crystal	space group	case	method	remark	result
(100)-oriented orthorhombic Hf0.5Zr0.5O2 on amorphous SiO2	-	O atom (bonded to 1 Si at 1.61 Å and 1 Zr at 2.06 Å with an angle of 122°; 2.5 Å from the defect's centre; 0.5 Å into the amorphous SiO2 from the interface) at an O vacancy (charge -2; 1.8 Å into the orthorhombic Hf0.5Zr0.5O2 from the interface) in a stack	HSE06 ΔSCF	atoms' shifts narrowly missed their lab check; one small model of the interface; the alloy is an ordered stand-in	core-level O 1s binding-energy shift (relative to the same atom without the defect) -0.52 eV
amorphous Ga2O3 (a-Ga2O3)	-	O atom (neighbours Ga at 1.82 Å (which has 5 O), Ga at 1.84 Å (4 O), Ga at 1.89 Å (4 O); 3.07 Å from the defect) at an O vacancy (charge +2; the missing O was bonded to 3 Ga; nearest metals Ga at 2.2 Å, Ga at 2.4 Å, Ga at 2.7 Å, Ga at 3.4 Å and Ga at 3.5 Å)	HSE06 ΔSCF on r2SCAN geometries	not checked against measurements; a learned potential made the glass; without the cell's charged background, about 0.2 eV higher per unit of positive charge	core-level O 1s binding-energy shift (relative to its element's mean in the defect-free film) 0.39 eV
amorphous indium gallium oxide with an atomic In:Ga ratio of 1:1	-	O atom (neighbours Ga at 1.84 Å (which has 4 O), Ga at 1.88 Å (4 O), In at 2.08 Å (5 O); 3.06 Å from the defect) at interstitial H (charge -1; as H on metal; nearest metals In at 1.7 Å, In at 2.0 Å, Ga at 3.2 Å, Ga at 3.5 Å and In at 3.5 Å)	LAK ΔSCF on r2SCAN geometries	not checked against measurements; a learned potential made the glass; usually not the lowest form at this charge; includes a lasting rearrangement of the glass; without the cell's charged background, about 0.2 eV higher per unit of positive charge	core-level O 1s binding-energy shift (relative to its element's mean in the defect-free film) 0.59 eV
SiO2 film on the Si(110) substrate	-	O atom (bonded to 2 Si at 1.61 to 1.62 Å with an angle of 153°; 2.5 Å from the defect's centre; 4.9 Å into the amorphous SiO2 from the interface) at an O vacancy (charge 0; 5.5 Å into the amorphous SiO2 from the interface) in a stack	r2SCAN ΔSCF on HSE06 geometries	atoms' shifts narrowly missed their lab check; one small model of the interface	core-level O 1s binding-energy shift (relative to the same atom without the defect) -0.13 eV
amorphous InGaZnO4 (a-InGaZnO4)	-	hydroxyl's O at interstitial H (charge +1)	r2SCAN ΔSCF	a learned potential made the glass; without the cell's charged background, about 0.2 eV higher per unit of positive charge; some sites aren't minima in HSE06; some sites include a lasting rearrangement of the glass	core-level O 1s binding-energy shift (relative to its element's mean in the defect-free film, mean over 61 sites) 1.43 eV; core-level O 1s binding-energy shift (relative to its element's mean in the defect-free film, lowest of 61 sites) 0.58 eV; core-level O 1s binding-energy shift (relative to its element's mean in the defect-free film, highest of 61 sites) 2.35 eV; core-level O 1s binding-energy shift (relative to its element's mean in the defect-free film, mean over the 4 sites where it's bonded to 1 Ga and 1 Zn) 1.44 eV; core-level O 1s binding-energy shift (relative to its element's mean in the defect-free film, mean over the 7 sites where it's bonded to 1 Ga and 2 Zn) 1.52 eV; core-level O 1s binding-energy shift (relative to its element's mean in the defect-free film, mean over the 6 sites where it's bonded to 2 In and 1 Ga) 1.72 eV
wurtzite ZnO	P63mc	Ge on Zn's site, charge +2, atom: O with 1 Ge at 1.79 Å and 3 Zn at 2.11 to 2.13 Å, 1.8 Å from the defect	HSE06 ΔSCF on r2SCAN geometries	such values missed their lab check	core-level O 1s binding-energy shift (relative to the perfect crystal) 2.19 eV
α-quartz silicon(IV) oxide	-	defect pair of substitutional C on the Si site and substitutional Sn on the Si site (C_Si–Sn_Si), charge 0, atom: O with 1 C at 1.39 Å and 1 Sn at 1.95 Å, 1.4 Å from the defect	r2SCAN ΔSCF	such values missed their lab check	core-level O 1s binding-energy shift (relative to the perfect crystal) -0.01 eV; initial-state part of the O 1s shift (relative to the perfect crystal) 0.67 eV; final-state (screening) part of the O 1s shift (relative to the perfect crystal) -0.68 eV
H_fcc/Ru(0001) at θ_H = 1	-	O atom (in CHOS; bonded to C) of reacted COS (turned into CHOS (with H from the slab, on Ru)), adsorbate coverage of 0.99 per nm²	RPBE ΔSCF on r2SCAN+rVV10 geometries	not checked against measurements; other products may be lower; a charge-transfer final state, so the main line may lie higher	core-level O 1s binding-energy shift (relative to O bonded to C in gaseous COS, after adding the adsorbate-free surface's work function) -4.17 eV
hydroxylated monoclinic HfO2(-111), with 2.3 terminal OH and 2.3 bridging OH per nm²	-	O atom (in F4HMoO; bonded to H and Mo, and to Hf of the surface) of the adsorbed product of the step O-MoF5* + H2O → O-MoF4(OH)* + HF (earlier: MoF6 binds at O-H and loses F as HF), coverage 0.76 per nm²	r2SCAN ΔSCF on r2SCAN+rVV10 geometries	not checked against measurements; the product may have lower forms	core-level O 1s binding-energy shift (relative to O bonded to 2 H in gaseous H2O) -2.23 eV; initial-state part of the O 1s shift (relative to O bonded to 2 H in gaseous H2O) 1.27 eV; final-state (screening) part of the O 1s shift (relative to O bonded to 2 H in gaseous H2O) -3.50 eV
a-InGaZnO (In:Ga:Zn = 2:3:1)	-	O atom (neighbours Ga at 1.84 Å (which has 3 O), Ga at 1.89 Å (4 O), Ga at 2.04 Å (6 O); 2.95 Å from the defect) at an O vacancy holding one H (charge +1; as H on metal; the missing O was bonded to 1 In and 2 Ga; nearest metals Ga at 1.7 Å, In at 2.0 Å, Ga at 2.8 Å, Ga at 2.9 Å and Ga at 3.3 Å)	HSE06 ΔSCF on r2SCAN geometries	not checked against measurements; a learned potential made the glass; without the cell's charged background, about 0.2 eV higher per unit of positive charge	core-level O 1s binding-energy shift (relative to its element's mean in the defect-free film) 0.04 eV
HfO2 (monoclinic, (001) orientation) on SiO2 (amorphous)	-	O atom (bonded to 4 Hf at 2.12 to 2.63 Å; 2.6 Å from the defect's centre; 2.6 Å into the monoclinic HfO2 from the interface) at an O vacancy (charge -1; spin moment 1 μB; 1.5 Å into the monoclinic HfO2 from the interface) in a stack	r2SCAN ΔSCF on HSE06 geometries	atoms' shifts narrowly missed their lab check; one small model of the interface; the mean of any spin-split line	core-level O 1s binding-energy shift (relative to the same atom without the defect) -0.32 eV
amorphous In-Ga-Zn oxide (In:Ga:Zn = 2:1:1)	-	O atom (neighbours In at 2.03 Å (which has 5 O), In at 2.10 Å (6 O), In at 2.12 Å (6 O)), defect-free, quenched sample 6	HSE06 ΔSCF on r2SCAN geometries	not checked against measurements; a learned potential made the glass	core-level O 1s binding-energy shift (relative to its element's mean in the defect-free film) -0.58 eV
a-InGaZnO (In:Ga:Zn = 4:1:1)	-	O atom (of a hydroxyl; neighbours Ga at 2.00 Å (which has 6 O), In at 2.18 Å (6 O), In at 2.51 Å (6 O); H at 0.993 Å; 0.99 Å from the defect) at interstitial H (charge +1; as a hydroxyl; nearest metals Ga at 2.4 Å, In at 2.6 Å, In at 2.6 Å, In at 2.9 Å and Ga at 3.2 Å)	r2SCAN ΔSCF	a learned potential made the glass; without the cell's charged background, about 0.2 eV higher per unit of positive charge	core-level O 1s binding-energy shift (relative to its element's mean in the defect-free film) 1.40 eV
monoclinic HfO2(010) between TiN(001) electrodes with 3.7 more O per nm²	-	O atom (bonded to 3 Hf at 2.08 to 2.27 Å; 2.3 Å from the defect's centre; 4.7 Å into the monoclinic HfO2(010) from the electrode's outer plane) at an O vacancy (4.3 Å into the monoclinic HfO2(010) from the electrode's outer plane) in a stack	r2SCAN ΔSCF	atoms' shifts narrowly missed their lab check; one small model of the interface; includes a wider rearrangement of the stack; the shift's zero is unsure by a few tenths of an eV	core-level O 1s binding-energy shift (relative to the mean line 3 to 5.5 Å from the metal in the monoclinic HfO2(010) without the defect) 0.03 eV
amorphous indium zinc oxide with an atomic In:Zn ratio of 1:1	-	O atom (neighbours Zn at 1.93 Å (which has 4 O), Zn at 1.98 Å (3 O), In at 2.18 Å (5 O), In at 2.44 Å (5 O); 2.83 Å from the defect) at an O vacancy holding two H (charge 0; as two H on metals; the missing O was bonded to 2 In and 1 Zn; nearest metals Zn at 1.9 Å, In at 2.0 Å, In at 2.1 Å, In at 3.1 Å and In at 3.4 Å)	r2SCAN ΔSCF	not checked against measurements; a learned potential made the glass; includes a lasting rearrangement of the glass	core-level O 1s binding-energy shift (relative to its element's mean in the defect-free film) 0.09 eV
hydroxylated monoclinic ZrO2(-111), with 4.5 bridging OH per nm²	-	O atom (in C5H7O2; bonded to C, and to 2 Zr of the surface) of reacted acetylacetone (enol) (split into C5H7O2 (on Zr) and H (on O)), coverage 0.75 per nm²	r2SCAN ΔSCF on r2SCAN+rVV10 geometries	not checked against measurements; other products may be lower	core-level O 1s binding-energy shift (relative to O bonded to C in gaseous Hacac) -0.76 eV; initial-state part of the O 1s shift (relative to O bonded to C in gaseous Hacac) 0.80 eV; final-state (screening) part of the O 1s shift (relative to O bonded to C in gaseous Hacac) -1.56 eV
a-Al2O3-coated a-In3GaZn2O8	-	O atom (bonded to 1 N at 1.54 Å and 2 Al at 1.79 to 1.80 Å; bonded to the added N; 4.3 Å into the amorphous Al2O3 from the interface) at an O vacancy with added N (charge +1; 5.2 Å into the amorphous Al2O3 from the interface) in a stack	HSE06 ΔSCF	atoms' shifts narrowly missed their lab check; one small model of the interface; includes a wider rearrangement of the stack; includes this model's interface dipole	core-level O 1s binding-energy shift (relative to the mean line inside the amorphous In3GaZn2O8 without the defect) 2.27 eV
amorphous indium zinc oxide with an atomic In:Zn ratio of 1:3	-	O atom (neighbours Zn at 1.99 Å (which has 4 O), Zn at 2.01 Å (4 O), Zn at 2.03 Å (3 O), Zn at 2.04 Å (4 O); 3.33 Å from the defect) at an O vacancy holding two H (charge 0; as two H on metals; the missing O was bonded to 2 In and 2 Zn; nearest metals Zn at 1.9 Å, Zn at 2.3 Å, In at 2.4 Å, In at 2.6 Å and Zn at 2.7 Å)	r2SCAN ΔSCF	not checked against measurements; a learned potential made the glass; includes a lasting rearrangement of the glass	core-level O 1s binding-energy shift (relative to its element's mean in the defect-free film) 0.07 eV
a-InGaZnO (In:Ga:Zn = 1:2:1)	-	O atom (of a hydroxyl; neighbours Ga at 1.81 Å (which has 4 O), In at 2.09 Å (5 O); H at 1.025 Å; 1.02 Å from the defect) at an O vacancy holding two H (charge +2; as one H on metal and a hydroxyl; the missing O was bonded to 1 Ga and 3 Zn; nearest metals Zn at 1.8 Å, Zn at 1.9 Å, Zn at 2.1 Å, Ga at 2.4 Å and In at 3.4 Å)	r2SCAN ΔSCF	a learned potential made the glass; without the cell's charged background, about 0.2 eV higher per unit of positive charge	core-level O 1s binding-energy shift (relative to its element's mean in the defect-free film) 1.21 eV
a-InGaZnO (In:Ga:Zn = 1:3:6)	-	O atom (neighbours Zn at 1.92 Å (which has 4 O), Zn at 2.00 Å (5 O), In at 2.02 Å (4 O); 2.41 Å from the defect) at an O vacancy holding one H (charge -1; as H on metal; the missing O was bonded to 1 Ga and 2 Zn; nearest metals Ga at 1.5 Å, Zn at 1.7 Å, Zn at 1.8 Å, Zn at 2.7 Å and Ga at 3.3 Å)	r2SCAN ΔSCF	not checked against measurements; a learned potential made the glass; metals trap two of the electrons, and in HSE06 such forms are almost never as stable as charge +1; without the cell's charged background, about 0.2 eV higher per unit of positive charge	core-level O 1s binding-energy shift (relative to its element's mean in the defect-free film) -0.67 eV
a-InGaZnO (In:Ga:Zn = 4:2:3)	-	O atom (of a hydroxyl; neighbours In at 2.14 Å (which has 6 O), In at 2.20 Å (6 O); H at 0.983 Å; 0.98 Å from the defect) at interstitial H (charge -1; as a hydroxyl; nearest metals Zn at 2.5 Å, In at 2.5 Å, In at 2.5 Å, In at 2.7 Å and Zn at 2.9 Å)	HSE06 ΔSCF on r2SCAN geometries	a learned potential made the glass; it may ionize in a larger cell; metals trap two of the electrons, and in HSE06 such forms are almost never as stable as charge +1; without the cell's charged background, about 0.2 eV higher per unit of positive charge	core-level O 1s binding-energy shift (relative to its element's mean in the defect-free film) 1.14 eV
a-InGaZnO (In:Ga:Zn = 1:1:4)	-	O atom (neighbours Zn at 1.90 Å (which has 4 O), Zn at 1.97 Å (4 O), Zn at 1.98 Å (3 O), Zn at 1.99 Å (5 O); 3.06 Å from the defect) at an O vacancy holding one H (charge +1; as H on metal; the missing O was bonded to 4 Zn; nearest metals Zn at 2.0 Å, Zn at 2.0 Å, Zn at 2.0 Å, Zn at 3.0 Å and Zn at 3.4 Å)	LAK ΔSCF on r2SCAN geometries	not checked against measurements; a learned potential made the glass; without the cell's charged background, about 0.2 eV higher per unit of positive charge	core-level O 1s binding-energy shift (relative to its element's mean in the defect-free film) 0.48 eV
amorphous In-Ga-Zn oxide (In:Ga:Zn = 1:3:2)	-	O atom (neighbours Ga at 1.84 Å (which has 4 O), In at 2.03 Å (5 O), Zn at 2.13 Å (5 O); 2.58 Å from the defect) at interstitial H (charge -1; as H on metal; nearest metals Zn at 1.7 Å, In at 1.8 Å, Ga at 2.8 Å, In at 3.2 Å and Zn at 3.2 Å)	LAK ΔSCF on r2SCAN geometries	not checked against measurements; a learned potential made the glass; the structure isn't a minimum in HSE06; usually not the lowest form at this charge; without the cell's charged background, about 0.2 eV higher per unit of positive charge	core-level O 1s binding-energy shift (relative to its element's mean in the defect-free film) -0.33 eV
clean Mo(110)	-	O atom (bonded to C and Al, and to 2 Mo of the surface) of intact adsorbed AlMe2(OiPr), adsorbate coverage of 0.89 per nm²	RPBE ΔSCF on r2SCAN+rVV10 geometries	not checked against measurements; at best metastable, as a reacted form is lower	core-level O 1s binding-energy shift (relative to O bonded to C and Al in gaseous AlMe2(OiPr), after adding the adsorbate-free surface's work function) -0.19 eV